{"compound": "RbLiCdS₂", "space_group": "I4̄m2, No. 119", "method": "DFT-PBEsol", "remark": "without LO-TO splitting", "highest phonon wavenumber at q = 0 (without LO–TO splitting) [cm⁻¹]": 340}
{"compound": "W₃Te₄", "space_group": "P6₃/m, No. 176", "system": "using the Nb₃Te₄ cell parameters", "method": "DFT (r2SCAN)", "remark": "without LO-TO splitting", "highest phonon wavenumber at q = 0 (without LO–TO splitting) [cm⁻¹]": 202}